At the DFT-r2SCAN level, ScHf₂Zr₃N₆(010) surface [C2/m] (9.6 Å film) shows a surface formation energy of 3.04 J/m². According to r2SCAN-L, substitutional Si on the P site in In₂Al₂PAs₃ [Pmm2] (1 in 4) has a computed largest Eg near the Fermi energy of 1.132 eV and a computed gap between the highest occupied and lowest unoccupied levels of 0.000 eV. At the DFT-r2SCAN level, Pb substituting for Ga (3-fold site) in Ba5Ga5Sn [P-6m2] (1 in 20) shows a density of states N(E) averaged over approximately EF ± 0.4 eV of 0.331 states/eV per atom. According to DFT-PBEsol, Sn substituting for Mg in MgZrCo4 [F-43m] (1 in 4) has a density of states N(E) averaged over approximately EF ± 0.4 eV of 1.248 states/eV per atom, a spin polarization around the Fermi energy of -40.54 %, a total magnetization of the cell of 11.85 μ_B and a largest atomic spin magnetic moment of 0.863 μ_B. At the DFT-PBEsol level, Hg4SeS3 [Cm] shows a polycrystalline shear modulus in the Voigt-Reuss-Hill approximation of 15.03 GPa, an E_Hill of 41.44 GPa, a mixing energy relative to HgSe and HgS in the P63mc structure of 4.611 meV per atom, a Poisson's ratio (Voigt–Reuss–Hill average) of 0.379, a longitudinal sound speed in the polycrystalline material of 3.152 km/s and a polycrystalline shear wave velocity of 1.393 km/s. At the DFT-r2SCAN level, substitutional Ga on the W site in sanmartinite (ZnWO₄) (12.5% Ga) shows a total magnetization of the cell of 3 μ_B and a largest atomic spin magnetic moment of 0.809 μ_B. According to DFT-r2SCAN, substitutional Ti on the Bi site (site 2 of 2) in Sr₂Bi₂O₅ [Pnma] (1 in 8) has a lattice parameter a of 14.32 Å, a b-axis lattice constant of 6.168 Å, a lattice constant c of 7.644 Å, a mean dopant-site bond length (CN = 3) of 1.807 Å and an atomic volume change ΔΩ/Ω0 of -1.059 %. According to DFT-r2SCAN, Ta substituting for Hg in stannite Cu2HgSiTe4 [I-42m] (1 in 5) (remark: doubtful: a missing or small moment may come from starting with too little spin, or none) has a total magnetization of the cell of 0.500 μ_B and a largest atomic spin magnetic moment of 0.403 μ_B. According to DFT-PBEsol, HfNb₃CN₂(100) surface [Imm2] (11.0 Å film) has an E_vac − EF of 3.28 eV. At the DFT-PBEsol level, AuPd₂InSn₂(112̄0) surface [P3̄m1] (4.6 Å film) shows an E_vac − EF of 4.59 eV. At the DFT-r2SCAN level, BaZnP(110) surface [C2/m] (11.7 Å film) shows a surface formation energy of 0.81 J/m². According to MVS, Sn2Ge3STe4 [Cm] (remark: doubtful: the cells may differ in a second way, such as a distortion that only some of them made, so their differences needn't come from the stated change) has a computed E_gap of 0.30 eV. According to DFT-r2SCAN, Hf₂VCN₂(112̄0) surface [P3m1] (9.4 Å film) has a density of states N(E) averaged over approximately EF ± 0.2 eV of 0.365 states/eV per atom. According to DFT (LDA), Ti₂VCN₂(110) surface [I4/mmm] (8.3 Å film) has a computed E_gap of 0.00 eV. According to TASK, substitutional Mn on the vanadium site (site 1 of 3) in Ti₅V₃Al₂N₆ [P3m1] (16.7% Mn) has a spin polarization around the Fermi energy of 30.92 %, a total magnetization of the cell of 8.266 μ_B and a largest atomic spin magnetic moment of 4.180 μ_B. At the optPBE-vdW level, substitutional Cd on the Cu site in Au₄CuSn₃ [P6̄m2] (1 in 4) shows a density of states N(E) averaged over approximately EF ± 0.4 eV of 0.391 states/eV per atom. According to DFT (LDA), Hf₃ZrCN₂(112̄0) surface [R3m] (8.0 Å film) has a density of states N(E) averaged over approximately EF ± 0.2 eV of 0.571 states/eV per atom. According to DFT-PBEsol, a neutral Cu-on-Al antisite defect in CrCuAl [P4/nmm] (24-atom cell, from the pure elements) has a formation enthalpy of 0.97 eV. According to PBE0, substitutional In on the Cd site (site 1 of 2) in ordered Mg₀.₂₅Cd₀.₇₅Te [I4̄2m] (1 in 12) (remark: doubtful) has a total magnetization of the cell of 1 μ_B. According to SevenNet-l3i5 (machine-learned potential), YbCu₂Si₂ [I4/mmm] has a formation energy per atom of -0.47 eV per atom. At the rVV10 level, B substituting for Se (site 1 of 2) in GaSe [P-6m2] (1 in 16) shows a ΔE_sub of 3.67 eV. According to SOGGA11, TlHgInBr₆ [P312] (remark: doubtful: it relaxed to a cell whose proportions differ from the given one's by over 8%) has a directionally averaged hole effective mass (harmonic mean) of 3.609 m₀. At the PBEsol+DMFT level, InVO₄-V shows a largest lasting magnetic moment of any d shell in the paramagnetic regime of 0.000 μ_B and a largest instantaneous d-shell magnetic moment of 1.454 μ_B. At the SOGGA level, a (0001)-cut slab of Mg₂Sc₃Pd₄ (about 9 Å thick (on the ordered crystal's own axes)) shows a density of states N(E) averaged over approximately EF ± 0.2 eV of 0.698 states/eV per atom.